First-principles data

elementary step RuO4* → RuO3* + O* on O-covered Ru(0001) with 9.8 preadsorbed O atoms per nm², 1.02 nm² cell
functional: harmonic transition-state theory on r2SCAN+rVV10//rev-vdW-DF2
remark: the same calculation in rev-vdW-DF2 missed its lab check on clean surfaces' barriers; the saddle has no imaginary mode on a rigid slab; the layer rearranges into a higher form than its reference, and a lower one may exist
log10 of the forward rate constant in s⁻¹ (200 °C): 11.3
log10 of the forward rate constant in s⁻¹ (300 °C): 11.5
log10 of the forward rate constant in s⁻¹ (400 °C): 11.7
log10 of the backward rate constant in s⁻¹ (300 °C, per site at unit coverages): 2.3
log10 of the reaction probability per collision from the gas (300 °C, if the layer doesn't block it): 0.0

SiGe (F-43m) with C on 3.7% of the Si sites (8.7×10²⁰ cm⁻³), ordered alloy, periodic array of neutral dopants, at the undoped r2SCAN lattice, no spin-orbit coupling
functional: r²SCAN
remark: not checked against measurements
dopant scattering potential for electrons (rms matrix element times cell volume, between states 1.07 Å⁻¹ apart and 0.12 eV from the band edge): 26 eV Å³

adsorbate-free α-Al2O3(0001), ordered monolayer of the phosphonic acid C6H7O3P (R-PO(OH)2 → RPO3H* + H*, R = phenyl, H* on a surface anion), 5.11 molecules per nm², 2 per cell
functional: optB88-vdW on rev-vdW-DF2 geometries
remark: not checked against measurements; protons moved, so the layer isn't quite the equation's product; includes a rearrangement of the surface
reaction energy per molecule (from the uncoated surface and the gas, negative if favourable): -4.03 eV

gaseous CoS⁺, quintet, cation of: cobalt monosulfide
functional: ωB97M-V//ωB97X-D3(BJ)
remark: the singlet is spin-contaminated, so the true gap may differ much
electronic energy of the singlet relative to the quintet: 0.52 eV

gas-phase EI fragmentation SeI4 + e⁻ → [SeI3]⁺ + I + 2e⁻
functional: CCSD(T)//ωB97X-D3(BJ)
remark: not checked against measurements
thermochemical threshold energy at 0 K: 8.05 eV

single lead adatom on suspended monolayer PtSe2 (1T polytype) without defects
functional: HSE06+rVV10 on r2SCAN+rVV10 geometries
remark: the same calculation in r2SCAN+rVV10 missed its lab check; may not be converged
binding energy (at its deepest site, against the free atom, positive if bound): 1.98 eV
energy relative to the free atom (at the transition state for passing through): 1.28 eV

lithium–platinum neutral-atom pair in isolation, lowest electronic state found, positive if the Pt end is positive
functional: scalar-relativistic r2SCAN
dipole moment (1.5 Å apart): -2.97 D
dipole moment (1.6 Å apart): -3.86 D
dipole moment (1.8 Å apart): -4.21 D

Ge-alloyed polar Pca2₁ Hf0.5Zr0.5O2 with Ge on 6.25% of cation sites, stress-free, one quasi-random Hf15Zr15Ge2O64 cell, single domain, axis 1 the long one and 3 along the polarization as counted from fluorite
functional: r2SCAN+rVV10
remark: not checked against measurements
elastic constant C11: 314 GPa
elastic constant C22: 386 GPa
elastic constant C33: 390 GPa
elastic constant C23: 133 GPa
elastic constant C13: 94 GPa
elastic constant C12: 121 GPa

Ru segregated at the fcc Ir Σ5 (210)[001] symmetric tilt GB, 1.21 solute atoms per nm²
functional: r²SCAN
remark: this method missed its lab check; the solute's site lies off the boundary plane
segregation energy from its most stable site in bulk Ir (negative if bound) (most stable site): -0.01 eV

cubic scandium oxide, Ge_Sc, on the 8a site with 6 O neighbours at a mean 2.12 Å
functional: r2SCAN with HSE06 band edges
remark: this method missed its lab check on levels
zero phonon line (hole capture at charge -1): 3.67 eV
relaxation energy (hole capture at charge -1): 1.38 eV
mean phonon energy (hole capture at charge -1): 52 meV
lower bound on the Huang Rhys factor (hole capture at charge -1): 26.5
classical barrier to nonradiative capture (hole capture at charge -1): 0.94 eV
emission width at 300 K (hole capture at charge -1): 0.72 eV

reaction MoH2(EtCp)2* + O* → MoH2(cyclo[C(CHCH3)CHCHCHCH])(EtCp)* + OH* on Mo(110)
functional: rev-vdW-DF2
remark: this method missed its lab check
activation barrier from the separately adsorbed reactants: 1.36 eV

polar orthorhombic (Pca21) Hf0.5Zr0.5O2 with Al on 12.5% of the cation sites and compensating vacancies on 3.12% of the O sites, (111) film at 0% biaxial strain, one quasi-random Hf14Zr14Al4O62 cell, single domain, axis 1 the long one and 3 along the polarization as counted from fluorite
functional: r2SCAN+rVV10
remark: not checked against measurements; the polar phase is strongly distorted; a more distorted form of the stress-free polar phase is lower; linear only in small strains
elastic constant C44: 74 GPa
elastic constant C55: 36 GPa
elastic constant C66: 72 GPa

gas-phase electron-impact dissociative ionization GeCl3(NiPr2) + e⁻ → NiPr2⁺ (rearranged) + GeCl3 + 2e⁻
functional: r2SCAN-D4//ωB97X-D3(BJ)
remark: not checked against measurements
thermochemical threshold energy at 0 K: 7.94 eV

SnF4(001) surface, reaction SnCl2* + 2 F* → Sn vacancy + SnF2Cl2(g) at a top Sn atom (originally bonded to 6 F), 1.65 nm² cell
functional: r2SCAN+rVV10
remark: not checked against measurements; a state may be metastable
desorption energy of the etch product: 3.57 eV

shorted metal-ferroelectric-metal structure of Pca2_1 Hf0.5Zr0.5O2(111) with Ru(0001) as top and bottom electrodes, 6 cation planes thick, ordered alloy, hcp Ru strained to fit the film, abrupt single-domain model, polarization counted from cubic fluorite, with Nb in place of all the outermost cations and 1/2 O added for each outermost cation at its top interface
functional: PBEsol on r2SCAN+rVV10 geometries
remark: not checked against measurements; such voltages were far off in lab checks, mostly with the wrong sign
built-in voltage (top electron barrier minus bottom, at zero displacement field): -0.31 V

bare C54-TiSi2(001), C atom (bonded to H, 2 C and Mg; one of 6 alike) of intact adsorbed MgCp2, coverage 0.64 per nm²
functional: RPBE ΔSCF on r2SCAN+rVV10 geometries
remark: its lab check passed, but had no case like this; the thin slab distorts; the surface is metastable, as it has a lower form; partly dissociated, with a bond stretched by over 18%; a charge-transfer final state, so the main line may lie higher
core-level C 1s binding energy (from the Fermi level, calibrated to one measured line): 284.67 eV

niobium (space group Im-3m), unsupported 0.66-nm-thick nanosheet with (100) faces, made, 4 atomic layers, 300 K, current along [011]
functional: r²SCAN
remark: not checked against measurements; magnetic here, unlike the bulk, perhaps spuriously; functionals differ widely on its moments
ballistic conductance per width (Fermi level shifted by -0.2 eV): 10.3 G₀/nm
ballistic conductance per width (Fermi level shifted by -0.1 eV): 9.54 G₀/nm
ballistic conductance per width (Fermi level shifted by +0.1 eV): 8.48 G₀/nm
ballistic conductance per width (Fermi level shifted by +0.2 eV): 8.24 G₀/nm

the gas-phase dissociation SiCl3(SH)⁺ → SiCl2(SH) + Cl⁺
functional: ωB97M-V//ωB97X-D3(BJ)
remark: not checked against measurements
dissociation energy at 0 K: 7.68 eV

the aqueous cleavage of the Sc-O bond of Sc(OH)F(H2O)-OSc(OH)2(H2O) (a cluster model of Sc2O3) by acid hydrolysis with H3O⁺, 3 further explicit waters, etchant at 1 mol/L, hydrolysis
functional: ωB97M-V/C-PCM//B3LYP-D4
remark: this method missed its lab check; the metal has fewer neighbors than in many solids, so may react far more easily than its film; the metal may hold too few waters; ωB97M-V's barriers on metals are below measured ones; forms with a further bridge, which can be much lower, were left out
Gibbs energy barrier at 25 °C (largest rise from the reactants or any minimum reached first): 74.7 kJ/mol
log10 of the Eyring rate per bond in s⁻¹ (25 °C, 1 mol/L of etchant): -0.3

a-InGaZnO (In:Ga:Zn = 1:1:2), Zn atom (bonded to 4 O; 3.86 Å from the defect) at an O vacancy holding two H (charge +2; as one H on metal and a hydroxyl; the missing O was bonded to 1 In and 3 Zn; nearest metals Zn at 2.0 Å, Zn at 2.0 Å, In at 2.1 Å, Zn at 2.4 Å and Zn at 3.6 Å)
functional: LAK on r2SCAN geometries
remark: such values missed their lab check; a learned potential made the glass
quadrupole coupling C_Q of ⁶⁷Zn: -21.9 MHz

F/Si(100)-(2×1) (atomic adsorption, each dimer precovered with one NH2 and one H, all NH2 on one side of the row), coverage 0.85 per nm²
functional: ωB97M-V//r2SCAN+rVV10
remark: not checked against measurements; a bond of the surface opens
adsorption energy (negative if bound): -3.84 eV
adsorption energy (against half a free F2 molecule): -3.02 eV

clean monoclinic HfO2(-111), ordered monolayer of the thiol C10H5F17S (R-SH → RS* + H*, R = 1H,1H,2H,2H-perfluorodecyl, H* on a surface anion), 2.29 molecules per nm², 1 per cell
functional: BEEF-vdW on rev-vdW-DF2 geometries
remark: not checked against measurements
reaction energy per molecule (from the uncoated surface and the gas, negative if favourable): -1.82 eV

bixbyite indium oxide, Ga_In, on the 8a site with 6 O neighbours at a mean 2.18 Å, in the growth that favours it most, with chemical potentials relative to the elements of -3.58 eV for Ga and -2.98 eV for In
functional: r2SCAN with HSE06 band edges
remark: not checked against measurements
formation energy with Fermi level at valence band top (charge 0): 0.44 eV
formation energy with Fermi level in mid gap: 0.44 eV

perovskite BaZrO3, (001) film at -3% biaxial strain, space group I4/mcm, pseudocubic axes a ≤ b, single domain at 0 K and fixed strain
functional: GGA-PBEsol
remark: not checked against measurements
permittivity between fields of ±1 MV/cm (normal to the film): 75.3
polarization induced by 1 MV/cm (normal to the film): 6.58 μC/cm²
energy density stored at 1 MV/cm (normal to the film): 3.17 J/cm³